Computed values

amorphous In-Ga oxide (In:Ga = 1:1), O atom (bonded to 1 In and 2 Ga; 3.56 Å from the defect) at an O vacancy (charge 0; the missing O was bonded to 1 In and 2 Ga; nearest metals Ga at 1.5 Å, In at 1.6 Å, Ga at 2.6 Å, Ga at 3.3 Å and In at 3.4 Å) by r2SCAN (remark: not checked against measurements; a learned potential made the glass; with the core hole its sign may differ) → initial-state O 1s binding energy relative to the average for oxygen in the defect-free film 0.20 eV, initial-state contribution to the O 1s binding energy shift, referenced to the same atom with no defect present 0.04 eV
In-Ga-Zn oxide (amorphous, 10:1:1 metal atomic ratio), O atom (bonded to 3 In and 1 Ga; 3.26 Å from the defect) at an O vacancy (charge +2; the missing O was bonded to 4 In; nearest metals In at 2.0 Å, In at 2.2 Å, In at 2.3 Å, In at 2.3 Å and Ga at 3.4 Å) by r2SCAN (remark: not checked against measurements; a learned potential made the glass; without the cell's charged background, about 0.2 eV higher per unit of positive charge; with the core hole its sign may differ) → initial-state O 1s binding energy relative to the average for oxygen in the defect-free film -0.20 eV, initial-state contribution to the O 1s binding energy shift, referenced to the same atom with no defect present -0.08 eV
amorphous Ga-Zn oxide (Ga:Zn = 2:1), O atom (bonded to 2 Ga and 1 Zn; to 3 Ga and 1 Zn without the defect; 2.59 Å from the defect) at an O vacancy holding two H (charge +2; as one H on metal and a hydroxyl; the missing O was bonded to 2 Ga and 1 Zn; nearest metals Ga at 1.7 Å, Zn at 2.0 Å, Ga at 2.5 Å, Zn at 2.9 Å and Ga at 3.1 Å) by r2SCAN (remark: not checked against measurements; a learned potential made the glass; includes a lasting rearrangement of the glass; without the cell's charged background, about 0.2 eV higher per unit of positive charge; with the core hole its sign may differ) → initial-state O 1s binding energy relative to the average for oxygen in the defect-free film 0.02 eV, initial-state contribution to the O 1s binding energy shift, referenced to the same atom with no defect present -0.40 eV
amorphous In-Zn-O with In:Zn = 2:1, O atom (bonded to 3 In; 3.44 Å from the defect) at interstitial H (charge -1; as H on metal; nearest metals Zn at 1.6 Å, Zn at 1.8 Å, Zn at 2.9 Å, In at 2.9 Å and In at 3.1 Å) by r2SCAN (remark: not checked against measurements; a learned potential made the glass; usually not the lowest form at this charge; without the cell's charged background, about 0.2 eV higher per unit of positive charge; with the core hole its sign may differ) → initial-state O 1s binding energy relative to the average for oxygen in the defect-free film -0.21 eV, initial-state contribution to the O 1s binding energy shift, referenced to the same atom with no defect present 0.04 eV
amorphous Ga-Zn-O with Ga:Zn = 1:5, O atom (bonded to 4 Zn; 2.66 Å from the defect) at an O vacancy with one H 2.1 Å away (charge -1; as H on metal; the missing O was bonded to 1 Ga and 2 Zn; the metals nearest to the vacant site are Ga at 1.4 Å, Zn at 1.7 Å, Zn at 1.7 Å, Zn at 2.9 Å and Ga at 3.2 Å) by r2SCAN (remark: not checked against measurements; a learned potential made the glass; metals trap two of the electrons, and in HSE06 such forms are almost never as stable as charge +1; without the cell's charged background, about 0.2 eV higher per unit of positive charge; with the core hole its sign may differ) → initial-state O 1s binding energy relative to the average for oxygen in the defect-free film -0.52 eV, initial-state contribution to the O 1s binding energy shift, referenced to the same atom with no defect present -0.10 eV
amorphous In-Ga-O with In:Ga = 1:2, O atom (bonded to 1 In and 2 Ga; 2.96 Å from the defect) at an O vacancy with one H 3.6 Å away (charge -1; as H on metal; the missing O was bonded to 1 In and 2 Ga; the metals nearest to the vacant site are In at 1.5 Å, Ga at 1.7 Å, In at 2.5 Å, Ga at 3.0 Å and Ga at 3.3 Å) by r2SCAN (remark: not checked against measurements; a learned potential made the glass; metals trap two of the electrons, and in HSE06 such forms are almost never as stable as charge +1; without the cell's charged background, about 0.2 eV higher per unit of positive charge; with the core hole its sign may differ) → initial-state O 1s binding energy relative to the average for oxygen in the defect-free film -0.42 eV, initial-state contribution to the O 1s binding energy shift, referenced to the same atom with no defect present 0.20 eV
amorphous In-Zn-O with In:Zn = 1:2, O atom (bonded to 1 In and 3 Zn; 3.47 Å from the defect) at interstitial H (charge +1; as a hydroxyl; nearest metals Zn at 2.3 Å, Zn at 2.5 Å, In at 2.7 Å, In at 2.7 Å and In at 2.7 Å) by r2SCAN (remark: not checked against measurements; a learned potential made the glass; without the cell's charged background, about 0.2 eV higher per unit of positive charge; with the core hole its sign may differ) → initial-state O 1s binding energy relative to the average for oxygen in the defect-free film 0.24 eV, initial-state contribution to the O 1s binding energy shift, referenced to the same atom with no defect present 0.06 eV
amorphous In-Zn oxide (In:Zn = 5:1), O atom (of a hydroxyl; neighbours In at 2.24 Å (which has 6 O), In at 2.37 Å (6 O), In at 2.46 Å (6 O); H at 0.971 Å; 0.97 Å from the defect) at interstitial H (charge +1; as a hydroxyl; nearest metals In at 2.7 Å, Zn at 2.7 Å, In at 2.8 Å, In at 2.9 Å and In at 3.2 Å) by r2SCAN (remark: not checked against measurements; a learned potential made the glass; includes a lasting rearrangement of the glass; without the cell's charged background, about 0.2 eV higher per unit of positive charge; with the core hole its sign may differ) → initial-state O 1s binding energy relative to the average for oxygen in the defect-free film 0.80 eV, initial-state contribution to the O 1s binding energy shift, referenced to the same atom with no defect present 0.55 eV
amorphous In-Ga-Zn oxide (In:Ga:Zn = 5:1:6), O atom (bonded to 1 In, 1 Ga and 1 Zn; 3.42 Å from the defect) at interstitial H (charge -1; as a hydroxyl; nearest metals Zn at 2.4 Å, Zn at 2.4 Å, Zn at 2.4 Å, Ga at 2.6 Å and In at 2.7 Å) by r2SCAN (remark: not checked against measurements; a learned potential made the glass; it may ionize in a larger cell; metals trap two of the electrons, and in HSE06 such forms are almost never as stable as charge +1; includes a lasting rearrangement of the glass; without the cell's charged background, about 0.2 eV higher per unit of positive charge; with the core hole its sign may differ) → initial-state O 1s binding energy relative to the average for oxygen in the defect-free film 0.13 eV, initial-state contribution to the O 1s binding energy shift, referenced to the same atom with no defect present -0.13 eV
amorphous In-Ga-O with In:Ga = 3:1, O atom (bonded to 2 In and 1 Ga; 2.79 Å from the defect) at interstitial H (charge -1; as H on metal; nearest metals Ga at 1.6 Å, In at 2.4 Å, In at 3.1 Å, In at 3.3 Å and Ga at 3.6 Å) by r2SCAN (remark: not checked against measurements; a learned potential made the glass; usually not the lowest form at this charge; includes a lasting rearrangement of the glass; without the cell's charged background, about 0.2 eV higher per unit of positive charge; with the core hole its sign may differ) → initial-state O 1s binding energy relative to the average for oxygen in the defect-free film 0.38 eV, initial-state contribution to the O 1s binding energy shift, referenced to the same atom with no defect present 0.14 eV
In-Ga-Zn oxide (amorphous, 2:1:1 metal atomic ratio), O atom (bonded to 2 In and 2 Zn; 3.66 Å from the defect) at two interstitial H from a split H2 (charge 0; as one H on metal and a hydroxyl; the metals nearest to either H are In at 1.7 Å, Zn at 2.5 Å, Ga at 2.6 Å, In at 2.6 Å and Ga at 3.0 Å) by r2SCAN (remark: not checked against measurements; a learned potential made the glass; the structure isn't a minimum in HSE06; with the core hole its sign may differ) → initial-state O 1s binding energy relative to the average for oxygen in the defect-free film -0.08 eV, initial-state contribution to the O 1s binding energy shift, referenced to the same atom with no defect present 0.36 eV
am-In2O3, O atom (neighbours In at 2.09 Å (which has 6 O), In at 2.12 Å (6 O), In at 2.16 Å (6 O), In at 2.26 Å (6 O)), non-defective cell, melt-quench realization 6 by r2SCAN (remark: not checked against measurements; a learned potential made the glass) → initial-state O 1s binding energy relative to the average for oxygen in the defect-free film -0.17 eV